Computed values

We ran PET-MAD-S 1.6 (machine-learned potential) on triclinic Hg$_4$Au$_3$AgSe$_2$S$_2$ [P1, triclinic] (remark: doubtful: it relaxed to a cell whose proportions differ from the given one's by over 8%) and found that its bulk modulus is 27 GPa.